| Crystal | System | Method | Remark | Result |
|---|---|---|---|---|
| SiO2 on Si0.5Ge0.5(001) strained to the silicon lattice | Si dangling bond (backed by two Si and one Ge, a model of the Pb1 centre) near the interface, 1.0 Å into the Si0.5Ge0.5 from interface 1, total charge 0, reaction: Si• + HCl → Si-Cl + H | RPBE | one path at one site in one model; a route with other bond changes is lower; not checked against measurements | barrier for the forward reaction 1.75 eV; reverse reaction barrier 0.28 eV |
| C adatom with one dangling bond and three Si back-bonds, positioned over a second-layer C, near the 4H-SiC/nitrided SiO2 interface on the polar faces | 0.5 Å into the amorphous SiO2 from interface 1, the Si face, (0001), of 4H-SiC against nitrided SiO2, total charge +1, reaction: C-H → bare C + H in a nearby bond | DFT-r2SCAN | one path at one site in one model; a route with other bond changes is lower; the bonds that change differ from those named; an end point may not be fully relaxed; more than one step, with one saddle converged; the same calculation in HSE06 missed its lab check | barrier for the forward reaction 2.53 eV |
| regular Al–O bond near the Al2O3/In0.5Ga0.5As(110) interface | 1.8 Å into the amorphous Al2O3 from interface 1, the upper (110) face of In0.5Ga0.5As against Al2O3, total charge 0, reaction: Al-O + H2 → Al-H + H-O | HISS | one path at one site in one model; may include a change elsewhere in the stack; not checked against measurements | barrier for the forward reaction 0.72 eV; reverse reaction barrier 0.19 eV; reaction energy ΔEr (EFS − EIS) 0.53 eV |
| oxygen vacancy near the Al2O3/GaN(0001) interface | 1.1 Å into the amorphous Al2O3 from interface 1, the Ga face, (0001), of GaN against Al2O3, total charge +2, reaction: H in the O vacancy + H on a nearby anion → the vacancy + H2 | HISS | one path at one site in one model; not checked against measurements | barrier for the forward reaction 0.73 eV; reverse reaction barrier 0.41 eV; reaction energy ΔEr (EFS − EIS) 0.32 eV |
| As dangling bond with two Ga and one Al back bonds near the interface between Al2O3 and As-terminated GaAs(001) | 1.0 Å into the GaAs from interface 2, the lower As-terminated (001) face of GaAs against Al2O3, total charge 0, reaction: As• + NH3 → As-NH2 + H | DFT-HSE06 | one path at one site in one model; the released atom ends up bonded, not free; not checked against measurements | barrier for the forward reaction 1.43 eV; reverse reaction barrier 1.52 eV; reaction energy ΔEr (EFS − EIS) -0.09 eV |
| a Ge dangling bond (backed by three Ge) near the interface of GeO2 on Ge(001) | 1.5 Å into the Ge from interface 2, total charge 0, reaction: Ge-H + H2O → Ge-OH + H2 | r2SCAN+rVV10 | one path at one site in one model; not checked against measurements | barrier for the forward reaction 1.85 eV |
| an O vacancy near the interface of HfO2/SiO2 on Si(110) | 1.5 Å into the amorphous HfO2 from interface 2, the first interface of SiO2 with HfO2, total charge +1, reaction: H in the O vacancy → the vacancy + H on a nearby anion | DFT-HSE06 | one path at one site in one model; not checked against measurements | barrier for the forward reaction 2.42 eV; reverse reaction barrier 0.36 eV; reaction energy ΔEr (EFS − EIS) 2.06 eV |
| an O vacancy near the interface of SiO2 on Si0.75Ge0.25(001) strained to Si | 5.7 Å into the amorphous SiO2 from interface 1, total charge 0, reaction: Si-Si + a free H atom → Si• + H-Si, or a bridge of H | DFT-r2SCAN | one path at one site in one model; the start is hardly a minimum; not checked against measurements | barrier for the forward reaction 0.00 eV; reaction energy ΔEr (EFS − EIS) -1.70 eV |
| an N vacancy near the interface of pseudomorphic Al0.5Ga0.5N on GaN(0001) | 1.0 Å into the Al0.5Ga0.5N from interface 1, the Ga face, (0001), of GaN against Al0.5Ga0.5N, total charge +2, reaction: H in the N vacancy → the vacancy + H on a nearby anion | DFT-HSE06 | one path at one site in one model; not checked against measurements | barrier for the forward reaction 2.35 eV |
| a Ge dangling bond (backed by three Ge) near the interface of Al2O3 on Ge(001) | 0.7 Å into the Ge from interface 1, the upper (001) face of Ge against Al2O3, total charge 0, reaction: Ge-H + H′2 → Ge-H′ + HH′ | HISS | one path at one site in one model; an end point may not be fully relaxed; more than one step, with one saddle converged; the path dips below its start; HSE06 and r2SCAN have different tops; not checked against measurements | barrier for the forward reaction 0.29 eV |
| an O vacancy near the interface of SiO2 on relaxed Si0.25Ge0.75(001) | 0.1 Å into the Si0.25Ge0.75 from interface 1, total charge 0, reaction: Si-Si + HF → Si-F + H-Si | DFT-r2SCAN | one path at one site in one model; an end point may not be fully relaxed; the path dips below its start; not checked against measurements | barrier for the forward reaction 1.73 eV |
| an In dangling bond (backed by two P and one O) near the interface of Al2O3 on In-terminated InP(001) | 0.4 Å into the InP from interface 2, the lower cation-terminated (001) face of InP against Al2O3, total charge 0, reaction: In• + HCl → In-Cl + H | r2SCAN+rVV10 | one path at one site in one model; the released atom ends up bonded, not free; may include a change elsewhere in the stack; not checked against measurements | barrier for the forward reaction 0.20 eV; reverse reaction barrier 1.62 eV; reaction energy ΔEr (EFS − EIS) -1.42 eV |
| O vacancy near the SiO2/Si(001) interface (model 3) | 0.9 Å into the Si from interface 1, total charge +1, reaction: Si-H-Si → Si-Si + H on a nearby anion | DFT-r2SCAN | one path at one site in one model; not checked against measurements | barrier for the forward reaction 1.83 eV; reverse reaction barrier 0.98 eV; reaction energy ΔEr (EFS − EIS) 0.85 eV |
| In dangling bond with two P and one O back bonds near the interface between HfO2 and In-terminated InP(001) | 0.9 Å into the InP from interface 2, the lower cation-terminated (001) face of InP against HfO2, total charge +1, reaction: In-H → bare In + H in a nearby bond | DFT-HSE06 | one path at one site in one model; an end point may not be fully relaxed; more than one step, with one saddle converged; the path dips below its start; not checked against measurements | barrier for the forward reaction 0.06 eV |
| an N vacancy near the interface of SiO2 on the polar faces of Al0.25Ga0.75N | 0.7 Å into the Al0.25Ga0.75N from interface 2, the N face, (000-1), of Al0.25Ga0.75N against SiO2, total charge +2, reaction: H in the N vacancy → the vacancy + H on a nearby anion | DFT-HSE06 | one path at one site in one model; may include a change elsewhere in the stack; not checked against measurements | barrier for the forward reaction 1.53 eV |
| V_O defect in the vicinity of the interface between a-Al2O3 and the (001) surface of SnO | 7.6 Å into the SnO from interface 1, total charge +1, reaction: H in the O vacancy → the vacancy + H on a nearby anion | HISS | one path at one site in one model; not checked against measurements | barrier for the forward reaction 1.81 eV; reverse reaction barrier 0.77 eV; reaction energy ΔEr (EFS − EIS) 1.04 eV |
| a regular La-O bond near the interface of amorphous La2O3 on amorphous SiO2 | 0.1 Å into the amorphous SiO2 from interface 1, total charge 0, reaction: La-O + H2O → La-OH + H-O | r2SCAN+rVV10 | one path at one site in one model; the bonds that change differ from those named; an end point may not be fully relaxed; not checked against measurements | barrier for the forward reaction 2.70 eV; reverse reaction barrier 0.16 eV; reaction energy ΔEr (EFS − EIS) 2.54 eV |
| unbroken Zr-O bond near the interface of monoclinic ZrO2(001) on top of amorphous SiO2 | 0.3 Å into the monoclinic ZrO2 from interface 1, total charge 0, reaction: Zr-O + H2 → Zr-H + H-O | DFT-HSE06 | one path at one site in one model; not checked against measurements | barrier for the forward reaction 1.62 eV; reverse reaction barrier 0.59 eV; reaction energy ΔEr (EFS − EIS) 1.03 eV |
| oxygen vacancy near the Al2SiO5/GaN(0001) interface | 1.1 Å into the amorphous Al2SiO5 from interface 2, the N face, (000-1), of GaN against Al2SiO5, total charge 0, reaction: among the atoms of the O vacancy + H2, a step that breaks Al-Si and H-H and forms Al-H, Al-H, Al-H, O-Si and Si-H | DFT-HSE06 | one path at one site in one model; a more direct path may be much lower; not checked against measurements | barrier for the forward reaction 1.89 eV; reverse reaction barrier 2.10 eV |
| Si dangling bond back-bonded to two Si and one O near the HfO2/Si(001) interface | 0.4 Å into the Si from interface 1, the upper (001) face of Si against HfO2, total charge 0, reaction: Si-F + H2O → Si-OH + HF | DFT-r2SCAN | one path at one site in one model; an end point may not be fully relaxed; more than one step, with one saddle converged; not checked against measurements | barrier for the forward reaction 0.73 eV; reverse reaction barrier 0.05 eV |
| single O vacancy in the near-interface region of an amorphous SiO2/(-201)-oriented β-Ga2O3 structure | 6.1 Å into the β-Ga2O3 from interface 1, total charge +2, reaction: H in the O vacancy + H on a nearby anion → the vacancy + H2 | DFT-HSE06 | one path at one site in one model; not checked against measurements | barrier for the forward reaction 1.14 eV; reverse reaction barrier 0.47 eV; reaction energy ΔEr (EFS − EIS) 0.67 eV |
| As DB with three Ga back bonds near the HfO2/(110) GaAs interface | 1.2 Å into the GaAs from interface 2, the lower (110) face of GaAs against HfO2, total charge 0, reaction: As• + H2O → As-OH + H | RPBE | one path at one site in one model; the released atom ends up bonded, not free; an end point may not be fully relaxed; more than one step, with one saddle converged; the path dips below its start; not checked against measurements | barrier for the forward reaction 1.90 eV |
| O-vacancy defect near the interface of an amorphous Hf0.5Zr0.5O2 film on amorphous SiO2 | 2.7 Å into the amorphous Hf0.5Zr0.5O2 from interface 1, total charge +1, reaction: H in the O vacancy → the vacancy + H on a nearby anion | DFT-HSE06 | one path at one site in one model; not checked against measurements | barrier for the forward reaction 3.01 eV; reverse reaction barrier 0.27 eV; reaction energy ΔEr (EFS − EIS) 2.74 eV |
| regular Hf-O bond in the near-interface region of HfO2 on the In-terminated (001) surface of InAs | 3.2 Å into the amorphous HfO2 from interface 1, the upper cation-terminated (001) face of InAs against HfO2, total charge 0, reaction: among the atoms of Hf-O + H2, a step that breaks In-O, In-O, O-Hf, O-Hf, Hf-O and H-H and forms In-O, In-H, O-Hf, O-H, O-Hf, Hf-O and Hf-O | HISS | one path at one site in one model; a more direct path may be much lower; not checked against measurements | barrier for the forward reaction 1.00 eV; reverse reaction barrier 0.60 eV |
| O vacancy near the interface of amorphous SiO2 on one-layer MoS2 | 8.0 Å into the amorphous SiO2 from interface 1, total charge 0, reaction: Si-Si + a free H atom → Si• + H-Si, or a bridge of H | HSE06+D3(BJ) | one path at one site in one model; may include a change elsewhere in the stack; not checked against measurements | barrier for the forward reaction 0.05 eV; reverse reaction barrier 1.61 eV; reaction energy ΔEr (EFS − EIS) -1.56 eV |
| a Si dangling bond (backed by three N) near the interface of Si3N4 on the polar faces of Al0.25Ga0.75N | 1.0 Å into the amorphous Si3N4 from interface 2, the N face, (000-1), of Al0.25Ga0.75N against Si3N4, total charge 0, reaction: Si-H + H2O → Si-OH + H2 | DFT-r2SCAN | one path at one site in one model; not checked against measurements | barrier for the forward reaction 1.73 eV; reverse reaction barrier 1.46 eV; reaction energy ΔEr (EFS − EIS) 0.27 eV |
| an O vacancy near the interface of amorphous Al2O3 on ZnO(11-20) | 2.3 Å into the ZnO from interface 1, total charge 0, reaction: the O vacancy + H2 → 2 H on its cations | RPBE | one path at one site in one model; more than one step, with one saddle converged; not checked against measurements | barrier for the forward reaction 0.34 eV; reverse reaction barrier 1.19 eV |
| O-vacancy defect near the interface of an amorphous Al2O3 film on amorphous SiO2 | 0.9 Å into the amorphous SiO2 from interface 1, total charge 0, reaction: Si-Si + HF → Si-F + H-Si | RPBE | one path at one site in one model; not checked against measurements | barrier for the forward reaction 1.99 eV; reverse reaction barrier 1.69 eV; reaction energy ΔEr (EFS − EIS) 0.31 eV |
| unsaturated bond on a Ga atom bonded to three N atoms, close to the interface of HfO2 on GaN(0001) | 0.7 Å into the GaN from interface 1, the Ga face, (0001), of GaN against HfO2, total charge 0, reaction: Ga• + HF → Ga-F + H | DFT-r2SCAN | one path at one site in one model; the released atom ends up bonded, not free; not checked against measurements | barrier for the forward reaction 0.72 eV |